Computed values

- restructured clean β-Ga2O3(010) after a surface uptake of 10.2 HF nm⁻², reaction HF(g) → HF(surface, split or whole), lateral cell area of 1.37 nm²: r2SCAN+rVV10 (remark: not checked against measurements; a rebuilt layer, which a real surface needn't reach) average reaction energy from zero to this coverage -1.77 eV, mean reaction energy between 7.3 nm⁻² and this coverage -1.44 eV
- initially bare wurtzite ZnO(10-10) with 3.0 O per 100 Å² replaced by S, reaction O(surface) + 1/2 S2(g) → S(surface) + 1/2 O2(g), lateral cell area of 1.34 nm²: r2SCAN+rVV10 (remark: not checked against measurements) average reaction energy from zero to this coverage 0.46 eV
- silicon (100)-(2×1) whose dimers each hold one OH and one hydrogen, all OH on the same side of the row, after 2.5 OH per nm² are replaced by fluorine, reaction OH(surface) + 1/2 F2(g) → F(surface) + 1/2 O2(g) + 1/2 H2(g), lateral cell area of 1.18 nm²: r2SCAN+rVV10 (remark: this method missed its lab check on metals) average reaction energy from zero to this coverage -0.69 eV
- F/Cu(111) with 13.7 F atoms nm⁻² adsorbed on the originally clean surface, reaction 1/2 F2(g) → F(surface), lateral cell area of 0.66 nm²: rev-vdW-DF2//r2SCAN+rVV10 (remark: r2SCAN+rVV10 missed its lab check; a rebuilt layer, which a real surface needn't reach) average reaction energy from zero to this coverage -2.60 eV, mean reaction energy between 9.1 nm⁻² and this coverage -2.35 eV
- Br-covered TiN(100) at a coverage of 2.8 Br atoms/nm², starting from the clean surface, reaction 1/2 Br2(g) → Br(surface), lateral cell area of 0.71 nm²: RPBE//r2SCAN+rVV10 (remark: not checked against measurements) average reaction energy from zero to this coverage -1.78 eV, mean reaction energy between 1.4 nm⁻² and this coverage -1.64 eV
- initially bare HfO2(-111) (monoclinic phase) + 6.9 HBr/nm² adsorbed, reaction HBr(g) → HBr(surface, split or whole), lateral cell area of 1.31 nm²: rev-vdW-DF2//r2SCAN+rVV10 (remark: not checked against measurements; a rebuilt layer, which a real surface needn't reach) average reaction energy from zero to this coverage -1.24 eV, mean reaction energy between 5.3 nm⁻² and this coverage -0.55 eV
- Cl-covered InP(110) at a coverage of 2.7 Cl atoms/nm², starting from the clean surface, reaction HCl(g) → Cl(surface) + 1/2 H2(g), lateral cell area of 1.47 nm²: rev-vdW-DF2//r2SCAN+rVV10 (remark: r2SCAN+rVV10 missed its lab check on metals; a rebuilt layer, which a real surface needn't reach) average reaction energy from zero to this coverage -0.86 eV
- hydroxylated α-Al2O3(0001), with 15.3 bridging OH per nm², after replacing 5.1 OH per nm² by Br, reaction OH(surface) + HBr(g) → Br(surface) + H2O(g), 1.37 nm² cell: RPBE//r2SCAN+rVV10 (remark: not checked against measurements; a rebuilt layer, which a real surface needn't reach) average reaction energy from zero to this coverage 0.15 eV, mean reaction energy between 0.7 nm⁻² and this coverage 0.12 eV
- initially bare In2O3(111) slab in the bixbyite structure with 5.1 O/nm² removed and 2 Br added in place of each, reaction O(surface) + Br2(g) → 2 Br(surface) + 1/2 O2(g), lateral cell area of 1.78 nm²: rev-vdW-DF2//r2SCAN+rVV10 (remark: not checked against measurements; a rebuilt layer, which a real surface needn't reach) average reaction energy from zero to this coverage -0.38 eV
- α-cristobalite SiO2(101) with 4.9 F per nm², after adsorbing 2.5 HF per nm², reaction HF(g) → HF(surface, split or whole), 1.63 nm² cell: rev-vdW-DF2//r2SCAN+rVV10 (remark: not checked against measurements; a rebuilt layer, which a real surface needn't reach) average reaction energy from zero to this coverage -0.48 eV, mean reaction energy between 1.2 nm⁻² and this coverage -0.56 eV
- H/Pt(111) with 30.0 H atoms nm⁻² adsorbed on the originally clean surface, reaction 1/2 H2(g) → H(surface), lateral cell area of 0.80 nm²: rev-vdW-DF2//r2SCAN+rVV10 (remark: r2SCAN+rVV10 missed its lab check; a rebuilt layer, which a real surface needn't reach; r2SCAN+rVV10's magnetism here may be an artefact) average reaction energy from zero to this coverage -0.18 eV, mean reaction energy between 22.5 nm⁻² and this coverage 0.10 eV
- Si0.5Ge0.5(100), with OH on each dimer's Si and H on its Ge, on alternate sides of the row, after replacing 0.8 OH per nm² by F, reaction OH(surface) + 1/2 F2(g) → F(surface) + 1/2 O2(g) + 1/2 H2(g), lateral cell area of 1.23 nm²: RPBE//r2SCAN+rVV10 (remark: r2SCAN+rVV10 missed its lab check on metals; one random arrangement of the alloy) average reaction energy from zero to this coverage -0.77 eV